Calculations on Mg8In3 (C2/m) with PET-OMat-S (machine-learned potential) yield a volume of 22.9 Å³/atom.
Calculations on N incorporated on the C sublattice (next to 4 Ta and 2 W) in Ta2W3TiC6 (P4mm) (1/24 substitution) with r²SCAN yield a lattice constant a of 3.101 Å, a lattice constant c of 13.20 Å, a mean distance from the doped site to its 6 nearest neighbours of 2.303 Å and a change in volume per atom of 0.039 %.
Calculations on the (001) surface of CaPt4Ge2 (P42/mnm) (9.8 Å film) with r²SCAN+SOC (remark: doubtful: it includes the strain energy of another functional's geometry) yield a surface energy of 1.45 J/m2.
With rev-vdW-DF2, we obtain for the (0 0 1) face of Sr3ZnIn (Cmcm) (film thickness 8.5 Å) a density of states within about 0.2 eV of the Fermi level of 0.823 states/eV per atom.
With r²SCAN+rVV10, we obtain for Cd incorporated on the Zn sublattice in Hf4ZnN3 (P6_3/mmc) (1/6 substitution) a density of states within about 0.4 eV of the Fermi level of 0.317 states/eV per atom.
Calculations on the (10-10) face of SrRh2 (P6_3/mmc) (film thickness 14.0 Å) with LDA yield a work function of 1.97 eV.
Calculations on neutral Al on the Fe site in Fe2Al3 (I4/mmm) (25-site supercell, μ_Fe at the Fe-rich limit) with TPSS (remark: doubtful: it includes the strain energy of another functional's geometry) yield a formation energy of 1.58 eV.
Calculations on Re incorporated on the Nb sublattice in NbS (P3m1) (1/18 substitution) with r²SCAN yield a substitution energy of 3.11 eV.